According to harmonic transition-state theory on RPBE//rev-vdW-DF2, the reaction cyclo[C(C)CCC(CC)CHCH]* → cyclo[C(C)CCC(C)CHCH]* + C* on Ru(10-15) has a log10 of the forward rate constant in s⁻¹ at 200 °C of -3.1, a log10 of the forward rate constant in s⁻¹ at 300 °C of -0.3, a log10 of the forward rate constant in s⁻¹ at 400 °C of 1.7 and a log10 of the reverse reaction rate per site in s⁻¹ at unit coverages and 300 °C of 0.0.

At the harmonic transition-state theory on r2SCAN+rVV10//rev-vdW-DF2 level, the formation of CH3CCHC(CH3)O* and O* from acac* on the Mo(110) slab (acac: acetylacetonate) (remark: the same calculation in rev-vdW-DF2 missed its lab check on barriers) shows a log10 of the forward rate constant in s⁻¹ at 200 °C of 10.5, a log10 of the forward rate constant in s⁻¹ at 300 °C of 11.0, a log10 of the forward rate constant in s⁻¹ at 400 °C of 11.3 and a log10 of the reverse reaction rate per site in s⁻¹ at unit coverages and 300 °C of -5.9.